Calculated properties

RPBE//r²SCAN+rVV10 run on dried amorphous SiO2, with strained, exposed Si and 1.4 free OH per nm², reaction O-H* + WF6 → O-WF5* + HF (first ligand exchange), 1.45 nm² cell (remark: r2SCAN+rVV10 missed its lab check on barriers; one patch of a glass that a learned potential made) finished: transition-state energy relative to the separated reactants = 1.32 eV, E(TS) − E(adsorbed products) = 0.99 eV
r²SCAN on r²SCAN+rVV10 geometries run on a-GeSe, reaction Ge-Se + H2 → Ge-H + H-Se of one molecule with one Ge-Se bond, at one 2.53 Å bond picked for a low transition state, with the attacked Ge bonded to 2 Se and 1 Ge, and the leaving Se to 2 Ge at an angle of 99° to the bond (remark: barely checked against measurements; a learned potential made the glass; probably about 0.2 eV too low, to judge by coupled cluster on molecules; the highest of 2 saddles; a higher saddle may lie on the way) finished: TS energy (relative to the isolated molecule and bare glass) = 0.93 eV, E_TS − E(lowest state of the molecule beside the bond) = 0.82 eV
r²SCAN+rVV10 run on a-HfSiO4, reaction Si-O + NH3 → Si-NH2 + H-O of one molecule with one Si-O bond, at one 1.62 Å bond picked as typical, with the attacked Si bonded to 4 O, and the leaving O to 2 Si at an angle of 138° to the bond (remark: barely checked against measurements; a learned potential made the glass; other bonds change too; probably about 0.2 eV too low, to judge by coupled cluster on molecules; the search is unsure in glasses with a metal) finished: TS energy (relative to the isolated molecule and bare glass) = 2.21 eV
PBE0-D3(BJ) on r²SCAN+rVV10 geometries run on silicon-rich amorphous SiN:H containing 13 at.% hydrogen (modeled as Si52N56H16), reaction Si-H + HCl → Si-Cl + H2 of one molecule with one Si-H bond, mean over 3 typical bonds (remark: barely checked against measurements; the glass is a bond-switching model; probably about 0.2 eV too low, to judge by coupled cluster on molecules; many such bonds gave no path; at some sites a higher saddle may lie on the way) finished: TS energy (relative to the isolated molecule and bare glass) = 1.36 eV, E_TS − E(lowest state of the molecule beside the bond) = 1.48 eV